First-principles data

Compound  System  Theory  Remark  Hill bulk modulus [GPa]  Hill shear modulus [GPa]
Y-doped polar orthorhombic Hf0.25Zr0.75O2 (Pca2₁) with Y on 6.25% of cation sites and charge-compensating vacancies on 1.56% of O sites  fully relaxed Zr23Hf7Y2O63 supercell, one special quasi-random structure  r²SCAN  not checked against measurements  203  100
ZrO2:(Ca,Nb) in the polar Pca2₁ phase, on 6.25% and 12.5% of cation sites respectively  fully relaxed Zr26Nb4Ca2O64 supercell, one special quasi-random structure  r²SCAN  not checked against measurements  186  94
monoclinic (P21/c) HfO2 with Al on 6.25% of the cation sites and Mo on 3.12% of the cation sites  stress-free, one quasi-random Hf29Al2MoO64 cell  r²SCAN+rVV10  not checked against measurements  198  95
m-phase HfO2 (P21/c) containing yttrium at 6.25% and phosphorus at 6.25% of all cations  fully relaxed Hf28Y2P2O64 supercell, one special quasi-random structure  r²SCAN+rVV10  not checked against measurements  189  86
polar orthorhombic (Pca21) ZrO2 with Al on 6.25% of the cation sites and compensating vacancies on 1.56% of the O sites, with the dopants filling adjacent cation planes in turn, normal to the polar phase's c axis  stress-free, Zr30Al2O63 cell  r²SCAN+rVV10  not checked against measurements  197  97
Pca21-phase HfO2 doped with 12.5% Y and 6.25% Ge (cation-site basis) and containing 3.12% compensating O vacancies (O-site basis)  fully relaxed Hf26Y4Ge2O62 supercell, one special quasi-random structure  r²SCAN+rVV10  not checked against measurements  198  91
polar orthorhombic (Pca21) ZrO2 with Ga on 3.12% of the cation sites and V on 3.12% of the cation sites  stress-free, one quasi-random Zr30GaVO64 cell  HSE06  not checked against measurements  183  90
HfO2:(Sr,Ta) in the polar Pca2₁ phase, on 3.12% and 6.25% of cation sites respectively  fully relaxed Hf29Ta2SrO64 supercell, one special quasi-random structure  LDA  not checked against measurements  230  116